Simulation summary

With DFT-r2SCAN, we obtain for TiNbMo4 in Cmmm a field gradient Vzz (Ti) of 0.58 ×10²¹ V/m², a field gradient's asymmetry (Ti) of 0.67, a quadrupole coupling size (Ti) of 3.47 MHz, a highest NQR line (Ti) of 0.709 MHz, a field gradient Vzz (Nb) of -0.53 ×10²¹ V/m² and a field gradient's asymmetry (Nb) of 0.72.
With r2SCAN+U, we obtain for Lu2FeTiO6 in P-1, triclinic a field gradient Vzz (Ti) of -1.89 ×10²¹ V/m², a field gradient's asymmetry (Ti) of 0.60, a quadrupole coupling size (Ti) of 11.3 MHz and a highest NQR line (Ti) of 2.32 MHz.
With DFT-r2SCAN, we obtain for Mg2NiGa8 in P4/mmm, tetragonal a field gradient Vzz (Mg) of 0.30 ×10²¹ V/m², a field gradient's asymmetry (Mg) of 0.00, a quadrupole coupling size (Mg) of 1.44 MHz and a highest NQR line (Mg) of 0.433 MHz.
Calculations on ZnPdTeO6 in P-31c with DFT-r2SCAN yield a field gradient Vzz (O) of -15.2 ×10²¹ V/m², a field gradient's asymmetry (O) of 0.23, a quadrupole coupling size (O) of 9.42 MHz and a highest NQR line (O) of 2.80 MHz.
With DFT-r2SCAN, we obtain for Ag2VF7 in C2/c, monoclinic a field gradient Vzz (Ag) of -8.19 ×10²¹ V/m², a field gradient's asymmetry (Ag) of 0.89, a field gradient Vzz (V) of 1.14 ×10²¹ V/m², a field gradient's asymmetry (V) of 0.96, a quadrupole coupling size (V) of 1.43 MHz and a highest NQR line (V) of 0.276 MHz.
Calculations on KAcTe2 in R-3m, rhombohedral with r2SCAN+rVV10 yield a field gradient Vzz (K) of -0.38 ×10²¹ V/m², a field gradient's asymmetry (K) of 0.00, a quadrupole coupling size (K) of 0.555 MHz, a highest NQR line (K) of 0.278 MHz, a field gradient Vzz (Ac) of 4.22 ×10²¹ V/m² and a field gradient's asymmetry (Ac) of 0.00.
With r2SCAN+rVV10, we obtain for C4H7O3N in Pc, monoclinic a field gradient Vzz (N) of -5.42 ×10²¹ V/m², a field gradient's asymmetry (N) of 0.38, a quadrupole coupling size (N) of 2.68 MHz and a highest NQR line (N) of 2.26 MHz.
With DFT-r2SCAN, we obtain for ThV4O12 in I41/acd a field gradient Vzz (Th) of -19.0 ×10²¹ V/m², a field gradient's asymmetry (Th) of 0.23, a quadrupole coupling size (Th) of 1426 MHz, a highest NQR line (Th) of 423 MHz, a field gradient Vzz (V) of -2.83 ×10²¹ V/m² and a field gradient's asymmetry (V) of 0.61.